Within DD-RSH-CAM, a rhenium-for-gallium substitution (Re(Ga)) in ordered Ga0.25Al0.75P in P-43m, No. 215 (chemically ordered alloy) is found to have a nearest-neighbour Re–P distance, charge state -1 of 2.32 Å and an off-center distance of the Re dopant, charge state -1 of 0.08 Å. Within DD-RSH-CAM, Re on Ga's site in Ga3AlP4 in P-43m (an ordered alloy) is found to have a nearest-neighbour Re–P distance, charge state +2 of 2.29 Å, an off-center distance of the Re dopant, charge state +2 of 0.02 Å, a nearest-neighbour Re–P distance, charge state +1 of 2.29 Å, an off-center distance of the Re dopant, charge state +1 of 0.01 Å, a nearest-neighbour Re–P distance, charge state 0 of 2.29 Å and an off-center distance of the Re dopant, charge state 0 of 0.01 Å.